Simulation summary

| formula | symmetry | method | result |
|---|---|---|---|
| tetragonal Zr4RhZn | P4/mmm, #123 | r²SCAN | ħω_p (intraband, unscreened) 3.78 eV; smallest principal value of unscreened ħω_p 2.99 eV; lowest-energy plasmon 15.61 eV; fraction of incident sunlight absorbed by an opaque specimen 40 %; VLT (10 nm film) 17 %; hyperbolic window width 0.00 eV |
| YZr2Pd9 | P4/mmm | r²SCAN | ħω_p (intraband, unscreened) 3.53 eV; smallest principal value of unscreened ħω_p 3.36 eV; lowest-energy plasmon 0.68 eV; photon-energy span of the clear window above the plasmon 0.04 eV; fraction of incident sunlight absorbed by an opaque specimen 46 %; VLT (10 nm film) 8 % |
| monoclinic Y3Rh7P4 | C2/m, #12 | r²SCAN | ħω_p (intraband, unscreened) 2.81 eV; smallest principal value of unscreened ħω_p 2.54 eV; lowest-energy plasmon 18.41 eV; fraction of incident sunlight absorbed by an opaque specimen 47 %; VLT (10 nm film) 24 %; hyperbolic window width 0.00 eV |
| rhombohedral CaNi4P2 | R-3m, #166 | r²SCAN | ħω_p (intraband, unscreened) 4.58 eV; smallest principal value of unscreened ħω_p 1.50 eV; lowest-energy plasmon 17.06 eV; localised surface plasmon Q factor (−ε1/ε2) for 633 nm light 0.24; fraction of incident sunlight absorbed by an opaque specimen 42 %; VLT (10 nm film) 37 % |